Computed values

* W₂MoN₃ (tungsten molybdenum nitride) (P6̄m2, hexagonal): DFT-PBE average DOS within approximately ±0.2 eV of the Fermi level 0.534 states/eV per atom